DFT results

ωB97M-V//ωB97X-D3(BJ) gives the gas-phase dissociation Zr(OMe)3⁺ → Zr(OMe)2 + OCH3⁺ (rearranged) (remark: not checked against measurements; a ground state's spin is unsure; spin-contaminated) a 0 K dissociation energy of 6.38 eV.
DFT-r2SCAN predicts that an In atom (bonded to 5 O at 2.07 to 2.18 Å) in amorphous InGaZnO4 of low density (5.53 g/cm³) (defect-free, quenched sample 7) (remark: such values missed their lab check, which had only other elements; a learned potential made the glass) has an indium-115 quadrupolar coupling C_Q of 287 MHz and a quadrupolar asymmetry of 0.53.
DFT-HSE06 predicts that a Se substitutional on O in wurtzite ZnO (charge +1, spin 1/2, about C1 symmetry, nucleus: O with 4 Zn at 1.95 to 1.99 Å, 3.29 Å from the atom with the most spin) has a ¹⁷O HFC principal value Aii (lowest in magnitude) of -1.45 MHz, a ¹⁷O principal hyperfine coupling constant (middle by magnitude) of -1.53 MHz, a ¹⁷O A-tensor eigenvalue of largest magnitude of -23.5 MHz and an A_iso^core(¹⁷O) of 6.30 MHz.
harmonic transition-state theory on r²SCAN+rVV10//rev-vdW-DF2 gives CH3N(CH3)CH2C* → CH3N(CH3)CHC* + H* on Al/Ni-terminated NiAl(110) (remark: the same calculation in rev-vdW-DF2 missed its lab check on barriers) a 200 °C forward rate constant, log10(k/s⁻¹) of 7.3, a 300 °C forward rate constant, log10(k/s⁻¹) of 8.3, a 400 °C forward rate constant, log10(k/s⁻¹) of 9.0 and a log10 of the reverse rate constant in s⁻¹ at 300 °C, per site at unit coverages of 5.9.
r²SCAN + T-matrix and Boltzmann transport gives H at an interstitial site in cassiterite (SnO2) (charge state +1, free-carrier scattering neglected, defect concentration 1 × 10²⁰ cm⁻³, directionally averaged) (remark: this method missed its lab check on dopants that give free carriers; the defect's scattering is probably a little low) a relative lowering of the 300 K lattice thermal conductivity of 11 % and an increase in thermal resistivity at 300 K of 2.7 m K/kW.
LAK on r²SCAN geometries gives an H atom (neighbours Zn at 1.59 Å (which has 2 O), In at 2.30 Å (5 O); nearest O at 2.52 and 2.73 Å) at interstitial H (charge -1; as H on metal; nearest metals Zn at 1.6 Å, In at 2.3 Å, In at 2.6 Å, Ga at 3.4 Å and In at 3.6 Å) in non-crystalline In–Ga–Zn oxide with [In]:[Ga]:[Zn] = 2:2:1 (remark: such values missed their lab check, which had only other elements; a learned potential made the glass; usually not the lowest form at this charge) an electric quadrupole coupling constant C_Q of the ²H nucleus of 0.066 MHz and a quadrupolar asymmetry of 0.13.
DFT-PBEsol gives polar orthorhombic (Pca21) ZrO2 with Al on 6.25% of the cation sites and compensating vacancies on 1.56% of the O sites ((001) film at -3% biaxial strain, one quasi-random Zr30Al2O63 cell, uniform polarization reversal through the tetragonal structure) (remark: not checked against measurements) a polarisation switching barrier of 55.6 meV per formula unit, an energy of the switched state referenced to the as-built state, dopants staying on the same sites of 41.6 meV per formula unit and a Ps along c (ΔP/2) of 53.7 μC cm⁻².
DFT-r2SCAN gives an O atom (bonded to 3 In and 1 Ga; 3.57 Å from the defect) at interstitial H (charge -1; as a hydroxyl; nearest metals Ga at 2.5 Å, Ga at 2.6 Å, In at 2.8 Å, Ga at 3.1 Å and Ga at 3.1 Å) in non-crystalline In–Ga–Zn oxide with [In]:[Ga]:[Zn] = 2:1:1 (remark: such values missed their lab check; a learned potential made the glass; it may ionize in a larger cell; metals trap two of the electrons, and in HSE06 such forms are almost never as stable as charge +1; includes a lasting rearrangement of the glass) an oxygen-17 quadrupolar coupling C_Q of -3.18 MHz and a quadrupolar asymmetry of 0.82.
r²SCAN-D4//ωB97X-D3(BJ) predicts that the gas-phase dissociative electron attachment e⁻ + RhCp(CO)(PF3) → Rh(CO)(PF3) + Cp⁻ (remark: not checked against measurements) has an Eth (thermochemical, 0 K) of 2.08 eV.
ωB97X-D3(BJ) predicts that gaseous VO2Br⁺ (doublet, cation of: bromodioxovanadium) has a central atom–ligand distance d(V–O) of 1.543 Å, a distance between the vanadium and bromine atoms of 2.506 Å, a bromine–vanadium–oxygen angle of 104 deg and an O-V-O bond angle of 107 deg.
rev-vdW-DF2 predicts that a 4-layer stack of InSe in AbbA BccB CaaC AbbA stacking (bottom-up stacking notation, uppercase anions) (remark: not checked against measurements) has a valence band maximum with respect to the top-surface vacuum level of -5.637 eV and a conduction band edge with respect to the vacuum level above the slab of -5.042 eV.
PBEsol on r²SCAN+rVV10 geometries gives a slab model of the tetragonal HfO2 (001) surface (P42/nmc, free-standing, 6 cation layers) (indexing cell 3.6 × 3.6 × 5.2 Å, biaxial strain: +1.5%, adsorbates: none) (remark: not checked against measurements; it may have no barrier to the lower form; only metastable) a surface energy γ (mean of both faces, relative to the equally strained crystal) of 1.35 J m⁻², an E − E_bulk(monoclinic P21/c, unstrained) of 529.4 meV per cation and a magnitude of the vacuum-level step across the film of 0.00 eV.